Calculated properties

HSE predicts that B2CoNb(010) surface [Pnma] (4.7 Å film) (remark: doubtful: it includes the strain energy of another functional's geometry) has a specific surface energy of 3.5 J/m^2.

HSEsol predicts that Ag5Al2(110) surface [I4/mmm] (6.5 Å film) (remark: doubtful: it includes the strain energy of another functional's geometry) has a specific surface energy of 1.1 J/m^2.

HSE predicts that Ge2Nb3SiTi3(10-10) surface [P-62m] (11.8 Å film) (remark: doubtful: it includes the strain energy of another functional's geometry) has a specific surface energy of 2.4 J/m^2.

r²SCAN gives AlB2Ga2P5(010) surface [Cm] (7.1 Å film) a specific surface energy of 0.9 J/m^2.

r²SCAN predicts that S3Sc6Se2(010) surface [C2/m] (11.0 Å film) has a specific surface energy of 1.1 J/m^2.

r2SCAN+rVV10 predicts that Mn2TiV6(100) surface [C2/m] (4.4 Å film) (remark: doubtful) has a specific surface energy of 2.7 J/m^2.

r²SCAN gives the (100) surface of PdGeBi [C2/m] (4.4 Å film) a specific surface energy of 0.4 J/m^2.

HSE predicts that Pt5Ru3(110) surface [P4/mmm] (5.8 Å film) (remark: doubtful: it includes the strain energy of another functional's geometry) has a specific surface energy of 2.5 J/m^2.

HSE predicts that the (10-11) surface of Ti2In2N [R-3m] (5.4 Å film) (remark: doubtful: it includes the strain energy of another functional's geometry) has a specific surface energy of 1.6 J/m^2.

TM gives AgAlSe2(11-20) surface [R-3m] (5.6 Å film) a specific surface energy of 0.5 J/m^2.

DFT-LDA gives the (101) surface of TaWSi4 [P4/mmm] (12.0 Å film) (remark: doubtful: it includes the strain energy of another functional's geometry) a specific surface energy of 2.5 J/m^2.

r²SCAN predicts that CuFePd3(001) surface [Cmcm] (7.7 Å film) has a specific surface energy of 1.8 J/m^2.